Simulation summary

| Compound | Symmetry | Case | Theory | ΔE_sub [eV] |
|---|---|---|---|---|
| ScZn3InO6 | R3m | Al substituting for Zn (site 3 of 3), 1 in 9 | SevenNet-l3i5 (machine-learned potential) | -2.89 |
| monoclinic Ga3Al4N7 | #8 | Si-on-Ga substitution (Si_Ga) (site 3 of 3), 1 in 6 | DFT (PBEsol) | 0.12 |